Calculated properties

r²SCAN with half a core hole gives an O atom (neighbours Ga at 1.84 Å (which has 4 O), Zn at 2.04 Å (5 O), In at 2.13 Å (6 O)) in amorphous InGaZnO4 (defect-free, quenched sample 8, 1 eV broadening, energy scale calibrated to ZnO's measured peak) (remark: such values missed their lab check; a learned potential made the glass) an O K-edge absorption onset at a cross section of 0.25 Mb of 531.48 eV, an O K-edge XAS centroid (528–548 eV) of 538.88 eV, an E_peak (O K-edge XAS, peak 1 of 2) of 534.4 eV and an O K-edge NEXAFS peak energy (2nd peak out of 2) of 537.7 eV.